First-principles data

Hf4N (Pm-3m, no. 221), treated as non-magnetic by r2SCAN -> D_calc 13.32 g cm⁻³, E_coh per atom 6.81 eV/atom, N(EF) 0.858 per eV per atom
RhGaGe(100) slab (P21/m, no. 11) by r2SCAN -> surface energy γ 0.70 J m⁻²